Simulation summary

r2SCAN+rVV10 predicts that an m-ZrO2 (100) slab in vacuum (P21/c, 6 cation layers) (with 2 HCl taken up on each face per 28 Å² cell) (remark: not checked against measurements) has a mean cation Bader charge in cation layer 1 (counted from the surface, mean of both faces) of 2.63 e, a mean cation Bader charge in cation layer 2 (counted from the surface, mean of both faces) of 2.68 e and a mean cation Bader charge in cation layer 3 (counted from the surface, mean of both faces) of 2.67 e. r2SCAN+rVV10 predicts that an m-Hf0.5Zr0.5O2 (111) slab in vacuum (P21/c, 5 cation layers) (Hf and Zr in alternate planes, at +3% biaxial strain, bare) (remark: not checked against measurements) has a mean cation Bader charge in cation layer 1 (counted from the surface, mean of both faces) of 2.62 e, a mean cation Bader charge in cation layer 2 (counted from the surface, mean of both faces) of 2.67 e and a mean cation Bader charge in cation layer 3 (counted from the surface, mean of both faces) of 2.66 e. r2SCAN+rVV10 predicts that a free-standing (-111) film of 5 cation layers cut from monoclinic (P21/c) HfO2 (with 4 × (O replaced by NH) on each face per 44 Å² cell) (remark: not checked against measurements) has a mean cation Bader charge in cation layer 1 (counted from the surface, mean of both faces) of 2.54 e, a mean cation Bader charge in cation layer 2 (counted from the surface, mean of both faces) of 2.65 e and a mean cation Bader charge in cation layer 3 (counted from the surface, mean of both faces) of 2.65 e.